Calculated properties

When the band of the antisymmetric C-H stretch of CH2 bonded to C and O (the higher in wavenumber of 2 such; one mode per cell) at the reacting site after the step O-HfCl3* + glycol → O-HfCl2(OCH2CH2OH)* + HCl (earlier: HfCl4 binds at O-H and loses Cl as HCl) on α-cristobalite SiO2(101) surface with 4.9 single silanol groups per nm² (slab model with a cell area of 1.6 nm²) is calculated with DFT-PBEsol (remark: another conformer than in r2SCAN+rVV10; the product may have lower forms), the mean bond length ⟨r⟩ of the stretching bonds is 1.105 angstrom. We ran rev-vdW-DF2 on the band of the antisymmetric N-H stretch of weakly hydrogen-bonded NH2 bonded to Si (4 modes per cell) at the reacting site before the step Ru(chd)(CO)3 → Ru(chd)(CO)2* + CO (chd = 1,3-cyclohexadiene) on β-Si3N4(0001) surface terminated with 6.0 NH2 and 6.0 NH per nm² (slab model with a cell area of 1.5 nm²) and found that its mean bond length ⟨r⟩ of the stretching bonds is 1.021 angstrom.